Computed values

Compound	Space group	System	Theory	Remark	Result
β-Zn2V2O7	C2/m	+2% biaxial strain in the (010) plane	DFT (PBEsol)	-	energy relative to the unstrained cell 3.685 meV/atom; mean in-plane stress, positive in tension 2.744 GPa
GeSi2O6	C222	(001) biaxial strain, ε = +0.75%	MACE-MPA-0+D3(BJ) (machine-learned potential)	-	energy relative to the unstrained cell 0.609 meV/atom; mean in-plane stress, positive in tension 0.896 GPa
SnGeO4	P2_1/c	(100) biaxial strain, ε = +1.5%	PET-OMat-S (machine-learned potential)	-	energy relative to the unstrained cell 4.441 meV/atom; mean in-plane stress, positive in tension 4.115 GPa
In4PAs2Sb	R3m	+3% biaxial strain in the (0001) plane	GFN1-xTB (tight binding)	-	energy relative to the unstrained cell 12.73 meV/atom; mean in-plane stress, positive in tension 2.306 GPa
vacancy-ordered double perovskite Rb2TeCl6	-	(001) biaxial strain, ε = -1.2%	DFT-LDA	-	energy relative to the unstrained cell 1.419 meV/atom; mean in-plane stress, positive in tension -0.451 GPa
SiGeO4	Cmmm	(001) biaxial strain, ε = -1.5%	rigid-ion Morse (force field)	-	energy relative to the unstrained cell 6.287 meV/atom; mean in-plane stress, positive in tension -7.818 GPa
RuNiSnSi	Pmn2_1	(100) biaxial strain, ε = +0.8%	DFT (PBE)	doubtful	energy relative to the unstrained cell 0.745 meV/atom
cubic ZnTe	-	+0.8% uniaxial strain parallel to [001]	RPBE	-	energy relative to the unstrained cell 0.226 meV/atom; uniaxial stress, positive in tension 0.310 GPa
CuPt-ordered InGaSb2	-	-2.4% (0001) biaxial strain, out-of-plane dimension fixed	DFT (PBE)	-	energy relative to the unstrained cell 13.96 meV/atom; mean in-plane stress, positive in tension -2.715 GPa
monoclinic Ga2O3	-	+4.5% uniaxial strain parallel to [100]	GFN1-xTB (tight binding)	-	energy relative to the unstrained cell 6.284 meV/atom; uniaxial stress, positive in tension 3.640 GPa
cubic LaAlO3	Pm-3m	(001) biaxial strain, ε = +0.75%	BLYP+D4	-	energy relative to the unstrained cell 1.375 meV/atom; mean in-plane stress, positive in tension 2.646 GPa
kesterite-type Cu2ZnGeSe4	-	(001) biaxial strain, ε = -0.75%	PET-OMat-S+D3(BJ) (machine-learned potential)	-	energy relative to the unstrained cell 0.557 meV/atom; mean in-plane stress, positive in tension -0.553 GPa
Hf3Zr2N5	Immm	+1% biaxial strain in the (100) plane	PET-OMAD-S (machine-learned potential)	-	energy relative to the unstrained cell 3.366 meV/atom; mean in-plane stress, positive in tension 4.597 GPa
Zr3HfO8	Pmm2	+3% uniaxial strain parallel to [001]	r2SCAN meta-GGA	-	energy relative to the unstrained cell 7.845 meV/atom; uniaxial stress, positive in tension 7.497 GPa
BaSrHf2O6	P4/mmm	(001) biaxial strain, ε = +0.8%	PET-MAD-S 1.6 (machine-learned potential)	-	energy relative to the unstrained cell 2.160 meV/atom; mean in-plane stress, positive in tension 2.982 GPa
InAlN2	P3m1	-4.5% uniaxial strain parallel to [0001]	WC	-	energy relative to the unstrained cell 22.53 meV/atom; uniaxial stress, positive in tension -11.66 GPa
Y2GeSiO7	Cm	+3% uniaxial strain parallel to [001]	DFT (PBE)	-	energy relative to the unstrained cell 4.273 meV/atom; uniaxial stress, positive in tension 3.428 GPa
NbSnS2Se2	P2/m	-2.4% (100) biaxial strain, out-of-plane dimension fixed	DFT-LDA	doubtful	energy relative to the unstrained cell 11.28 meV/atom
BaCaMn2O6	P4/mmm	(001) biaxial strain, ε = +0.5%	PET-OMat-S (machine-learned potential)	not the ground state	energy relative to the unstrained cell 0.433 meV/atom; mean in-plane stress, positive in tension 1.153 GPa
γ-TeO2	-	+2.4% uniaxial strain parallel to [100]	DFT (PBE)	-	energy relative to the unstrained cell 0.833 meV/atom; uniaxial stress, positive in tension 0.927 GPa
Ti2HfCN2	I4mm	(001) biaxial strain, ε = -1.2%	PET-MAD-S 1.6 (machine-learned potential)	-	energy relative to the unstrained cell 6.207 meV/atom; mean in-plane stress, positive in tension -8.082 GPa
zinc-blende BeSe	F-43m	+3% shear strain between [110] and [001]	GFN1-xTB (tight binding)	-	energy relative to the unstrained cell 4.199 meV/atom; shear stress 2.631 GPa
AlBN2	R3m	(0001) biaxial strain, ε = +2%	PET-OMat-S (machine-learned potential)	-	energy relative to the unstrained cell 10.71 meV/atom; mean in-plane stress, positive in tension 9.926 GPa
Mo2S3Se	P3m1	-1.5% uniaxial strain parallel to [1-100]	MACE-MPA-0+D3(BJ) (machine-learned potential)	-	energy relative to the unstrained cell 3.307 meV/atom; uniaxial stress, positive in tension -3.885 GPa
Pb2SSe	-	ultrathin sheet, -1.5% in-plane biaxial strain	WC	-	energy relative to the unstrained cell 5.774 meV/atom; mean in-plane stress, positive in tension -1.404 N/m
HfPtS4	-	ultrathin sheet, +0.5% in-plane biaxial strain	PET-MAD-S 1.6 (machine-learned potential)	-	energy relative to the unstrained cell 0.436 meV/atom; mean in-plane stress, positive in tension 0.378 N/m
AlB5N5P	Cm	applied [100]–[010] shear of +0.75%	PET-MAD-S 1.6+D3(BJ) (machine-learned potential)	-	energy relative to the unstrained cell 0.198 meV/atom; shear stress 1.236 GPa
Sc4IrCuAl2	R-3m	(0001) biaxial strain, ε = -0.5%	SevenNet-0 (machine-learned potential)	-	energy relative to the unstrained cell 0.372 meV/atom; mean in-plane stress, positive in tension -0.653 GPa
hexagonal close-packed Ru	-	(10-10) biaxial strain, ε = +0.75%	PET-OMAD-S (machine-learned potential)	-	energy relative to the unstrained cell 3.038 meV/atom; mean in-plane stress, positive in tension 4.831 GPa
W4Se5Te3	P3m1	-2.25% uniaxial strain along [1-100], other dimensions held	PBE+D3(BJ)	-	energy relative to the unstrained cell 6.516 meV/atom; uniaxial stress, positive in tension -4.374 GPa
SnSi5C6	Cm	(001) biaxial strain, ε = -2%	SevenNet-l3i5 (machine-learned potential)	-	energy relative to the unstrained cell 14.03 meV/atom; mean in-plane stress, positive in tension -10.28 GPa
SiO2	C2/c	-3% uniaxial strain parallel to [010]	Tersoff (force field)	-	energy relative to the unstrained cell 2.960 meV/atom; uniaxial stress, positive in tension -1.971 GPa